DFT results

When a surface W atom (bonded to 10 W, and to O and C of the adsorbate; 0.1 Å above the adsorbate-free surface's top heavy atom; one of 4 alike) beside reacted W(CO)6 (split into C5O5W (on W) and CO (on W)) on bare W(110) (coverage 0.88 per nm²) is calculated with r2SCAN on r2SCAN+rVV10 geometries (remark: other products may be lower), the atoms-in-molecules (AIM) charge on W in the ground state is 0.20 e, the Bader charge on core-ionised W, counting the hole's positive charge is -0.35 e and the difference between the highest and lowest initial-state W 4f7/2 shifts of like atoms is 0.25 eV.